First-principles data

When the reaction Rh(cod)(Cp)* → Rh(cyclo[CH2CH2CHCHCH2CHCHCH])(Cp)* + H* on Rh(111) precovered with 5.1 H per nm² (1.57 nm² cell, cod: 1,5-cyclooctadiene) is calculated with RPBE//rev-vdW-DF2, the E_TS(covered) − E_TS(clean), both relative to the gas phase is 0.13 eV.
We ran HSE06 on r2SCAN+rVV10 geometries on Sn-doped monoclinic HfO₂ (P21/c) with 6.25% of cation sites doped and uncompensated O vacancies on 1.56% of O sites (fully relaxed, single Hf₃₀Sn₂O₆₃ SQS) (remark: not checked against measurements) and found that its highest occupied electronic level measured from that of the polar Pca2_1 structure, with energies lined up at the anions is 0.04 eV and its ΔE_C relative to the polar Pca21 phase (aligned at the anions) is 0.03 eV.
We ran r2SCAN on a hydrogen interstitial defect in VN (space group P6̄m2) (P_H₂ = 1 bar, solid solution only, compounds not considered) (remark: not checked against measurements) and found that its log10 of the equilibrium concentration of dissolved H in atoms per host atom at 100 °C is -17.6, its log10 of the equilibrium concentration of dissolved H in atoms per host atom at 400 °C is -11.5 and its log10 of the equilibrium concentration of dissolved H in atoms per host atom at 800 °C is -8.7.
When the ligand transfer F* + SiCl3(CH3) → Cl* + SiFCl2(CH3), which hands Cl to a top Hf atom (originally bonded to 5 F and 3 O) on fluorinated m-HfO₂(1̄11) with 18.3 F/nm² (lateral cell area of 1.31 nm²) is calculated with r2SCAN+rVV10 (remark: not checked against measurements; the product has a lower form; the starting site has a lower form; the surface is metastable, as it has a lower form), the energy change of reaction, separated reactants to products after desorption is 0.78 eV and the desorption energy (E_des) of the gas-phase product is 1.05 eV.
When the dissociation of SiHN(C(CH₃)(NCH₃))(CH₃)* into SiN(C(CH₃)(NCH₃))(CH₃)* and H* on Cu(111) is calculated with optB88-vdW//rev-vdW-DF2 (remark: not checked against measurements), the energy change of the surface reaction, each species adsorbed on its own is 0.08 eV.
When a carbon–vacancy defect pair (C_{O}–V_{O}) in HfZrO₄ (space group Pc) (polar orthorhombic phase, Hf and Zr in alternate (001) planes, charge +3, spin 1/2, on the O site with 1 Hf and 2 Zr at a mean 2.11 Å and the O site with 2 Hf and 1 Zr at a mean 2.11 Å, about C1 symmetry, nucleus: Hf with 5 O at 2.05 to 2.11 Å and 1 C at 2.19 Å, 2.19 Å from the atom with the most spin) is calculated with r2SCAN on HSE06 geometries, the spin density integrated over the atom's Voronoi cell is 0.042 electrons.
We ran HSE06 on r2SCAN geometries on an O atom (bonded to 1 Ga and 2 Zn; 3.27 Å from the defect) at interstitial H (charge +1; as a hydroxyl; nearest metals Zn at 2.5 Å, In at 2.6 Å, Ga at 2.6 Å, Zn at 2.6 Å and Zn at 2.8 Å) in a-InGaZnO₄ (low density, 4.75 g/cc) (remark: such values missed their lab check; a learned potential made the glass; includes a lasting rearrangement of the glass) and found that its C_Q (e²qQ/h) of ¹⁷O is 5.13 MHz.
We ran ωB97M-V//ωB97X-D3(BJ) on the gas-phase dissociation FeCpMe(CO) → FeMe(CO) + Cp (remark: not checked against measurements) and found that its bond dissociation energy at 0 K is 3.00 eV.
When the band of the O-H stretch of hydrogen-bonded OH bonded to Si (the 2nd highest in wavenumber of 3 such; one mode per cell) at the reacting site after the step O-H* + SiMe3(NMe2) → O-SiMe2(NMe2)* + CH4 on amorphous SiO2 with 4.1 OH per nm² (1.5 nm² cell) is calculated with r2SCAN+rVV10 (remark: one small patch, and a learned potential made the glass; the product may have lower forms), the average interatomic distance in the bonds that stretch is 0.983 angstrom and the hydrogen-bonding distance r(H···O) is 1.66 angstrom.
We ran r2SCAN+rVV10//rev-vdW-DF2 on N-N bond scission in adsorbed N₂ to give 2 N* on Ru(0001) (remark: the same calculation in rev-vdW-DF2 missed its lab check) and found that its energy barrier for the surface reaction from the adsorbed initial state is 1.45 eV and its apparent activation energy relative to the gas-phase reactant is 0.61 eV.
When the aqueous conversion of [SiO2F(OH)]²⁻ (tetrahedral, singlet) to [SiF(OH)5]²⁻ (octahedral, singlet) (balanced with H2O(l)) is calculated with r2SCAN-D4/SMD//B3LYP-D4 with no outer waters (remark: not checked against measurements), the ΔG⦵ at 25 °C is 24.3 kJ mol⁻¹.
When the gas-phase dissociation AlH2(NHMe) → AlH(NHMe) + H is calculated with r2SCAN-D4//ωB97X-D3(BJ) (remark: not checked against measurements), the bond dissociation energy at 0 K is 3.46 eV.
When a fluorine–hydrogen defect pair (F_{O}–Hᵢ) in baddeleyite (ZrO₂) (net charge 0, at the O lattice position having 3 Zr atoms 2.05 to 2.16 Å away) is calculated with r2SCAN (remark: such values missed their lab check), the initial-state ΔBE(O 1s) vs. defect-free crystal (single atom at r = 2.4 Å from defect center) is 0.20 eV, the initial-state ΔBE(O 1s) vs. defect-free crystal (single atom at r = 2.5 Å from defect center) is 0.09 eV, the initial-state ΔBE(O 1s) vs. defect-free crystal (single atom at r = 2.7 Å from defect center) is 0.11 eV, the initial-state ΔBE(O 1s) vs. defect-free crystal (single atom at r = 2.8 Å from defect center) is 0.02 eV, the initial-state ΔE_B(O 1s), defective minus perfect crystal, for a single atom 2.9 Å from the defect centre (lower signed value of 2 site types there) is -0.21 eV and the initial-state O 1s core-level binding energy shift relative to the pristine crystal for an atom 2.9 Å from the defect center (higher value of 2 inequivalent site types at that distance) is -0.05 eV.
We ran binary-encounter-Bethe (BEB) theory on Hartree-Fock orbitals with an ωB97M-V threshold on gaseous InMe(NH2) (name: amido(methyl)indium) (remark: not checked against measurements) and found that its total electron ionization (EI) cross-section maximum is 10.0 Å² and its electron impact energy at maximum σ_ion is 74 eV.
When the etch step (*N)2SiF2 + FNO(g) → (*N)SiF3 + *N(NO) (FNO breaking the Si-N back bond; once the site has reacted with 1 HF) on amorphous Si₃N₄ terminated with 4.3 F atoms and 4.3 NH groups per nm² (central Si with r(Si–F) = 1.58, 1.58 Å and r(Si–N) = 1.72, 1.74 Å before reaction, scissile bond 1.72 Å, A_cell = 1.16 nm²) is calculated with RPBE//r2SCAN+rVV10 (remark: r2SCAN+rVV10 missed its lab check on barriers; a lower path may exist; its edge-sharing tetrahedra may be unusually reactive; one patch of a glass that a learned potential made; one site of one small amorphous model; the surface is metastable, as it has a lower form), the barrier height ΔE‡ above the adsorbed pre-reaction complex is 0.88 eV, the E_TS (relative to separated reactants) is 0.83 eV, the ΔE‡_rev is 1.17 eV and the overall energy barrier (largest rise from any state to a later one) is 0.98 eV.
When H bound to the Mo vacancy in Mo₂C (space group Pbcn) (H coordination: 3 Mo + 1 C, incl. E_f of the Mo vacancy, μ_H from H₂(g), μ_Mo from elemental Mo) is calculated with RPBE on rescaled r2SCAN geometries (remark: not checked against measurements), the energy of solution ΔE_sol (ZPE not included) is 2.44 eV and the dissolution energy with r2SCAN zero-point correction is 2.49 eV.